Simulation summary

Within DFT-r2SCAN, a Zn atom (with a share of the trapped electrons; neighbours O at 1.92 and 1.95 Å; nearest metal Ga at 2.40 Å; 4.44 Å from the defect) at an O vacancy holding one H (charge -1; as H on metal; the missing O was bonded to 2 Ga and 2 Zn; nearest metals Zn at 2.0 Å, Ga at 2.0 Å, Zn at 2.0 Å, Ga at 2.4 Å and Zn at 3.3 Å) in amorphous InGaZnO4 (remark: a learned potential made the glass; metals trap two of the electrons, and in HSE06 such forms are almost never as stable as charge +1) is found to have an excess s-electron population in the atomic sphere over that of the same atom in the absence of the defect of 0.10.

Within DFT-r2SCAN, polar orthorhombic (Pca21) Hf0.5Zr0.5O2 with Fe on 12.5% of the cation sites and compensating vacancies on 3.12% of the O sites (stress-free, one quasi-random Hf14Zr14Fe4O62 cell, single domain, axis 1 the long one and 3 along the polarization as counted from fluorite) (remark: not checked against measurements) is found to have an e33 piezoelectric coefficient of -1.42 C m⁻², an e31 piezoelectric coefficient of -1.92 C m⁻², an e32 piezoelectric coefficient of -1.60 C m⁻², an e15 piezoelectric coefficient of -0.21 C m⁻² and an e24 piezoelectric coefficient of 0.44 C m⁻².

Within r2SCAN+rVV10, an F atom (bonded to C of the surface) of reacted ClF3 (split into ClF (with no bond to the surface), CH3F (with CH3 from the slab, with no bond to the surface) and F (on Si)) on amorphous SiO₂ surface with Si-CH₃ species at an areal density of 4.1 nm⁻² (adsorbed at an areal density of 0.69/nm²) (remark: one small patch, and a learned potential made the glass; other products may be lower) is found to have a d(F–C_surf) of 1.39 angstrom and a perpendicular height above the outermost heavy atom of the adsorbate-free substrate of -1.5 angstrom.

Within transition-state theory on optB88-vdW//r2SCAN+rVV10, the reaction [C2H3O2]* + Hf(MeCp)2Me(OMe) → Me* + [C2H3O2]Hf(MeCp)2(OMe)* (Hf(MeCp)2Me(OMe) = methoxo(methyl)bis(methylcyclopentadienyl)hafnium) at a full inhibitor layer of acetic acid (bound by AcOH → C2H3O2* + ½ H2; 7.6 per nm²), less one molecule per cell, on clean Ru(0001) surface (1.57 nm² slab cell, gas phase at 10 Pa) (remark: not checked against measurements; a higher saddle may lie on the way; an unconfirmed saddle; with estimated vibrations) is found to have a decadic logarithm of the rate coefficient in s⁻¹ for reaction out of the adsorbed state at 250 °C of -12.0.

Within r2SCAN+rVV10, the etch step (*Si)2(*SiH)SiF + HF(g) + NH3(g) → (*Si)(*SiH)SiF2 + *SiH + NH3(g) (HF breaking the Si-Si back bond, with NH3 as the proton's relay) on Si(100)-(2×1) slab fully H-capped at the dimers, one H per dimer atom (surface unit cell of 1.18 nm²) is found to have a bond distance of the new Si–F bond in the final state of 1.60 angstrom and a bond distance of the new Si–H bond in the final state of 1.49 angstrom.

Within DFT-PBEsol, antipolar o-Hf₀.₅Zr₀.₅O₂ (Pbca) with Ce substituted at 6.25% of the cation sites (epitaxially strained to the (001) plane of the polar phase at 0% biaxial strain, in its own lowest-energy orientation, single Hf₁₅Zr₁₅Ce₂O₆₄ SQS) (remark: not checked against measurements) is found to have a calculated energy band gap (counting any defect levels) of 2.25 eV.

A K interstitial in β-silicon nitride (under the most favourable growth conditions for the dopant, Δμ_K = -0.12 eV relative to the elemental phase) was studied in r2SCAN with HSE06 band edges (remark: a lower state may be missing; not checked against measurements), where its formation energy in the +1 charge state with the Fermi level at the valence band maximum equals -1.33 eV and its defect formation energy at mid-gap equals 1.56 eV.

Within ωB97X-D3(BJ), gaseous GaMe(Me-amd)⁻ (singlet, anion of: (N,N'-dimethylacetamidinato)(methyl)gallium) is found to have a centre-to-ligand Ga–C distance of 2.083 angstrom, a centre-to-ligand Ga–N distance of 2.215 angstrom, a smallest C–Ga–N bond angle of 94 deg, a largest angle subtended at Ga by C and N of 95 deg and a N–Ga–N angle of 60 deg.

Within PBE0-D3(BJ)//ωB97X-D3(BJ), the dissociation of an isolated GeCl₃I molecule into GeCl₃ and I⁻ upon capture of a free electron (remark: not checked against measurements) is found to have a 0 K thermochemical limit for the reaction of -0.45 eV.

Within unimolecular rate theory on ωB97M(2)//PBE0-D3(BJ), gaseous CH2CHCHCO (10 Pa in a N₂ background of 100 Pa) (remark: the same calculation in ωB97M-V missed its lab check on main-group rates; faster routes may be missing; the fastest channel needs a change of spin, so may be far slower; a species has a lower, rearranged form) is found to have a common logarithm of the upper bound to the total one-step unimolecular thermal decomposition rate in s⁻¹ at 100 °C of -20.3, a common logarithm of the upper bound to the total one-step unimolecular thermal decomposition rate in s⁻¹ at 200 °C of -12.4, a common logarithm of the upper bound to the total one-step unimolecular thermal decomposition rate in s⁻¹ at 300 °C of -7.4, a common logarithm of the upper bound to the total one-step unimolecular thermal decomposition rate in s⁻¹ at 400 °C of -4.1 and a lower bound on the temperature at which the total one-step unimolecular decomposition rate reaches 0.01 s⁻¹ of 485 °C.

the gas-phase reaction Al(EtCp)I2 → AlHI2 + cyclo[C(CHCH3)CHCHCHCH] was studied in ωB97M(2)//PBE0-D3(BJ) (remark: the same calculation in ωB97M-V missed its lab check on main-group barriers; the saddle lies below the separated products; a bond opens before this saddle, over an unknown barrier), where its transition-state enthalpy relative to reactants at 298 K, one step equals 191.0 kJ mol⁻¹.

Within r2SCAN-D4//ωB97X-D3(BJ), the gas-phase dissociative electron attachment e⁻ + TiCp(OMe) → TiCp⁻ + OCH3 (remark: not checked against measurements; a ground state's spin is unsure; an electronic state is unsure) is found to have a 0 K thermochemical limit for the reaction of 4.53 eV.

Within HSE06 on r2SCAN geometries, a Zn atom (bonded to 4 O; 2.61 Å from the defect) at an O vacancy holding one H (charge +1; as H on metal; the missing O was bonded to 2 In and 2 Zn; nearest metals Zn at 2.2 Å, In at 2.2 Å, Zn at 2.6 Å, Zn at 2.6 Å and In at 2.7 Å) in amorphous In-Ga-Zn-O (In:Ga:Zn = 5:1:6) (remark: such values missed their lab check; a learned potential made the glass) is found to have a ⁶⁷Zn quadrupolar coupling constant C_Q of 17.0 MHz.

BHOC(CF₃)(CHC(CF₃)(O))(ads) → BOC(CF₃)(CHC(CF₃)(O))(ads) + H(ads) on Ir(211) was studied in harmonic transition-state theory on rev-vdW-DF2 (remark: this method missed its lab check on barriers), where its log10(k1/s⁻¹), forward step, T = 200 °C equals 8.2, its log10(k1/s⁻¹), forward step, T = 300 °C equals 9.1, its log10(k1/s⁻¹), forward step, T = 400 °C equals 9.8 and its log10 kb (s⁻¹ per site, unit coverages) at 300 °C equals -1.4.

the gas-phase dissociative ionization e⁻ + V(NEtMe)4 → V(NEtMe)3 + NEtMe⁺ (rearranged) + 2 e⁻ was studied in r2SCAN-D4//ωB97X-D3(BJ) (remark: not checked against measurements), where its 0 K thermochemical limit for the reaction equals 8.30 eV.

H hopping between interstitial positions in cubic gold (Au) (Fm-3m, No. 225) (at the top of the highest barrier on the 3D diffusion pathway, 4 Au neighboring H) was studied in DFT-r2SCAN (remark: rough, from a coarse k-mesh), where its defect relaxation volume equals 3.1 Å3.

Within CCSD(T)//PBE0-D3(BJ), the gas-phase reaction VBr3 → VBr2 + Br (remark: the program warned about an electronic state) is found to have a reaction enthalpy for bond cleavage at 298 K of 272.0 kJ mol⁻¹.

the formation of CH₂CC* and NH₂* from CH₂C(C)NH₂* on the Mo/N-terminated (001) facet of β-phase Mo₂N was studied in optB88-vdW//rev-vdW-DF2 (remark: not checked against measurements; the program warned about an electronic state), where its reaction energy for separately adsorbed reactants and products equals -0.39 eV.

A Fe interstitial in 3C-silicon carbide (F-43m, No. 216) (q = +2, n_def = 1 × 10²⁰ cm⁻³, no scattering by free carriers) was studied in PBEsol (partly with r2SCAN force constants) + T-matrix and Boltzmann transport (remark: the same calculation in r2SCAN missed its lab check on dopants that give free carriers; the defect's scattering is probably a little low; may not be converged in the phonon mesh), where its relative lowering of the 300 K lattice thermal conductivity equals 51 % and its extra thermal resistivity at T = 300 K equals 2.1 m K/kW.

Within RPBE//rev-vdW-DF2, CHNH adsorbed on Al-terminated RuAl(100) (remark: the same calculation in rev-vdW-DF2 missed its lab check) is found to have a ΔEf (vs. CH₄(g), NH₃(g), H₂(g)) of 1.62 eV.

the gas-phase reaction SiH3(SiMe3) → SiH2 + SiHMe3 was studied in transition-state theory on ωB97M-V (remark: not checked against measurements; the saddle lies below the separated products), where its base-10 logarithm of the high-pressure limiting rate constant (in s⁻¹) at 200 °C equals -5.9, its base-10 logarithm of the high-pressure limiting rate constant (in s⁻¹) at 300 °C equals -1.8 and its base-10 logarithm of the high-pressure limiting rate constant (in s⁻¹) at 400 °C equals 1.0.

Within optB88-vdW//rev-vdW-DF2, the elementary step NH₃* + Cl* → NH₂* + HCl* on TiSi(210) with Si termination (b < c < a setting) (remark: not checked against measurements) is found to have a reaction energy for separately adsorbed reactants and products of 1.53 eV.

the isolated neutral Br–Kr diatomic system (lowest electronic state found, relative to the separated-atom limit) was studied in scalar-relativistic Hartree-Fock (remark: not checked against measurements), where its interaction energy at a separation of 2.2 Å equals 3.175 eV, its interaction energy at a separation of 2.4 Å equals 1.716 eV, its interaction energy at a separation of 2.6 Å equals 0.933 eV, its interaction energy at a separation of 2.8 Å equals 0.508 eV and its interaction energy at a separation of 3 Å equals 0.274 eV.

the gas-phase dissociation GaH2(NHtBu) → GaH(NHtBu) + H was studied in ωB97M-V//ωB97X-D3(BJ) (remark: not checked against measurements), where its bond strength (BDE, 0 K) equals 3.46 eV.

the isolated neutral Ga–Hf diatomic system (lowest-lying electronic state obtained) was studied in scalar-relativistic r2SCAN, where its highest occupied orbital eigenvalue εH at 0.8 Å equals -3.86 eV, its highest occupied orbital eigenvalue εH at 0.9 Å equals -3.85 eV, its highest occupied orbital eigenvalue εH at 1 Å equals -4.26 eV, its highest occupied orbital eigenvalue εH at 1.1 Å equals -4.09 eV, its highest occupied orbital eigenvalue εH at 1.2 Å equals -3.73 eV and its highest occupied orbital eigenvalue εH at 1.3 Å equals -4.29 eV.

Within r2SCAN+rVV10, the etch step (*Ge)(*GeCl)(*Si)SiCl + Cl2(g) → (*Ge)(*GeCl)SiCl2 + *SiCl (Cl2 breaking the Si-Si back bond) on Si0.5Ge0.5(100)-(2×1), with one Cl on each dimer atom (1.22 nm² cell) (remark: one random arrangement of the alloy) is found to have a length of the new Si-Cl bond in the product (shorter of two) of 2.06 Å and a length of the new Si-Cl bond in the product (longer of two) of 2.11 Å.

an N dangling bond (backed by two Si) near the interface of Si3N4 on the polar faces of GaN (4.8 Å into the amorphous Si3N4 from interface 2, the N face, (000-1), of GaN against Si3N4, total charge 0, reaction: N• + H2 → N-H + H) was studied in r2SCAN + transition-state theory with a kT/h prefactor (remark: one path at one site in one model; not checked against measurements), where its base-10 logarithm of the reverse rate constant (s⁻¹) including zero-point energy at 125 °C equals 7.6 and its base-10 logarithm of the reverse rate constant (s⁻¹) including zero-point energy at 400 °C equals 10.0.

Within DFT-r2SCAN, the Σ85 (760)[001] symmetric tilt grain boundary in fcc Rh (remark: not checked against measurements; a lower structure may exist; may depend on the cell's size) is found to have a work of separation per unit area of 4.38 J/m^2.

the gas-phase reaction IrCp(CO)(OH2) → IrCp(OH2) + CO was studied in a collision-limit estimate on CCSD(T)//PBE0-D3(BJ) (remark: not checked against measurements), where its log10 of an upper bound on the high-pressure rate constant in s⁻¹ at 200 °C equals -11.0, its log10 of an upper bound on the high-pressure rate constant in s⁻¹ at 300 °C equals -5.8 and its log10 of an upper bound on the high-pressure rate constant in s⁻¹ at 400 °C equals -2.1.

Within detailed balance with unit sticking on r2SCAN+rVV10//rev-vdW-DF2, HCN adsorbate on the silicon-terminated (111) face of TiSi₂ in the C54 structure (remark: the same calculation in rev-vdW-DF2 missed its lab check on binding energies) is found to have a log₁₀ of the desorption rate coefficient in s⁻¹ at 200 °C of 0.1, a log₁₀ of the desorption rate coefficient in s⁻¹ at 300 °C of 3.1 and a log₁₀ of the desorption rate coefficient in s⁻¹ at 400 °C of 5.2.

gaseous BMe2(NHMe) (name: dimethyl(methylamino)borane) was studied in CCSD(T)//ωB97X-D3(BJ), where its vertical ionization potential equals 9.68 eV.

Within DFT-HSE06, an O vacancy near the interface between monoclinic HfO₂(001) and amorphous SiO₂, HfO₂ on top (3.4 Å from interface 1 in a-SiO₂, coordinated by 2 Si) (remark: one site in one model; this method missed its lab check) is found to have a (+2/0) charge transition level above the VBM of monoclinic HfO₂ of 2.30 eV, a (+2/0) trap depth below the conduction band of monoclinic HfO₂ (EC − ET) of 3.39 eV, a (+2/0) charge transition level above the a-SiO₂ VBM of 2.84 eV and a depth of the (+2/0) defect level below the conduction band edge of amorphous SiO₂ of 4.63 eV.